DFT results

RuPt [R-3m], Ag_Ru defect, +1% biaxial strain in the (0001) plane (cubic {111}), 1 in 16 substituted by r2SCAN (remark: doubtful: it includes the strain energy of another functional's geometry) => substitution energy 0.34 eV
β-Ge3N4 [P63/m], Al_Ge defect, 1 out of 12 by PET-OMat-S (machine-learned potential) => substitution energy -1.60 eV
K2Se [I4/mmm], Cl substituting for Se, under +1.5% of biaxial strain in the (001) plane, 1 in 8 by BLYP+D3(BJ) (remark: doubtful: it includes the strain energy of another functional's geometry) => substitution energy -0.10 eV
FeB-type HfSi, Ta_Hf defect, 1 out of 16 by PET-OMat-S (machine-learned potential) => substitution energy 0.77 eV
rock-salt ZnO [Fm-3m], Ga substituting for Zn, 1 in 16 by PBE => substitution energy 0.17 eV
Ti2AlC MAX phase [P63/mmc], Ta substituting for Ti, 1 in 16 by PBEsol => substitution energy 0.12 eV
MgZn2S3 [P3m1], Se_S defect (site 5 of 6), 1 out of 24 by PBE+D3(BJ) (remark: doubtful: it includes the strain energy of another functional's geometry) => substitution energy 0.72 eV
ε-GaTe [P-6m2], Pb_Ga defect (site 1 of 2), 1 out of 16 by LDA (remark: doubtful: it includes the strain energy of another functional's geometry) => substitution energy 1.34 eV
Mg5Pb [P-62m], Zn substituting for Mg (next to 10 Mg and 2 Pb), 1 in 30 by PET-OMAD-S (machine-learned potential) => substitution energy 0.15 eV
GeSi5 [P2/m], Al_Ge defect, 1 out of 4 by PET-OMat-S (machine-learned potential) => substitution energy 0.55 eV
ZnGeN2 [R3m], Al_Zn defect, 1 out of 7 by MACE-MPA-0+D3(BJ) (machine-learned potential) => substitution energy -2.68 eV
Ge7C [P-43m], B_C defect, 1 out of 4 by PBE (remark: doubtful: it includes the strain energy of another functional's geometry) => substitution energy -1.69 eV
Mg3P2 [Ia-3], Ge_P defect (site 1 of 2), 1 out of 16 by LDA (remark: doubtful) => substitution energy 2.44 eV
SrLaGaO4 [I4mm], Pb substituting for Ga, 1 in 5 by SevenNet-0 (machine-learned potential) => substitution energy 3.99 eV
ordered SnS1.5Se0.5 [P3m1], Ge_Sn defect (next to 3 S and 3 Se), 1 out of 8 by MACE-MPA-0+D3(BJ) (machine-learned potential) => substitution energy 0.78 eV
TiO2 [P3121], Hf_Ti defect, 1 out of 9 by SevenNet-l3i5 (machine-learned potential) => substitution energy -0.81 eV
hcp Re [P63/mmc], Mo_Re defect, 1 out of 36 by r2SCAN (remark: doubtful: it includes the strain energy of another functional's geometry) => substitution energy 0.59 eV
HfTiNi2Sn2 [Pmn21], Bi substituting for Sn (next to 4 Hf, 4 Ni and 2 Ti), 1 in 8 by PBE => substitution energy 0.91 eV
ordered InP0.5As0.5 [C222], Si_As defect, +1% biaxial strain in the (110) plane (cubic {100}), 1 in 8 substituted by PBE (remark: doubtful) => substitution energy 1.53 eV
rock-salt ZrN, Pb_Zr defect, 1 out of 16 by PBE (remark: doubtful: it includes the strain energy of another functional's geometry) => substitution energy 6.97 eV
BeBr2 [C2/c], Ag substituting for Be, 1 in 10 by PET-OMat-S (machine-learned potential) (remark: doubtful: it includes the strain energy of another functional's geometry) => substitution energy 2.56 eV
HfTiIr2Si4 [Pm], Pt_Ir defect (site 1 of 2), 1 out of 8 by PBE (remark: doubtful: it includes the strain energy of another functional's geometry) => substitution energy -0.16 eV
Ga2AlN2As [P3m1], O substituting for N (next to 4 Ga), 1 in 8 by PBE+D3(BJ) (remark: doubtful: it includes the strain energy of another functional's geometry) => substitution energy -1.23 eV
CoCuSi4 [R-3m], Ge substituting for Si (10-fold site), under +4.5% of biaxial strain in the (0001) plane ({111} on the underlying cubic axes), 1 in 16 by PET-OMat-S (machine-learned potential) => substitution energy 0.33 eV
MgNi4S8 [R-3m], Zn_Ni defect (site 2 of 2), 1 out of 8 by PBE => substitution energy -0.48 eV
ordered InSb0.5As0.5 [P-4m2], Al_In defect, 1 out of 16 by LDA => substitution energy -0.29 eV
In3GaTeSe3 [P3m1], Bi_Se defect (site 3 of 3), 1 out of 12 by SevenNet-0+D3(BJ) (machine-learned potential) => substitution energy 1.72 eV
NbC [F-43m], Sb_Nb defect, 1 out of 16 by TPSS (remark: doubtful: it includes the strain energy of another functional's geometry) => substitution energy 2.93 eV
YSc4N5 [R-3m], Si_N defect (site 1 of 3), 1 out of 15 by PBE (remark: doubtful: it includes the strain energy of another functional's geometry) => substitution energy 6.25 eV
Ag2O [Cmme], Mg_Ag defect (site 1 of 2), 1-in-16 doping, with +1.6% equibiaxial strain parallel to (110) by LDA (remark: doubtful: it includes the strain energy of another functional's geometry) => substitution energy -3.05 eV
PtNiAl2 [I4/mmm], Au_Pt defect, 1 out of 8 by LDA (remark: doubtful: it includes the strain energy of another functional's geometry) => substitution energy 1.44 eV
ordered HgSe0.5Te0.5 [P3m1], Zn_Hg defect (next to 1 Se and 3 Te), 1 out of 18 by PBE => substitution energy -0.73 eV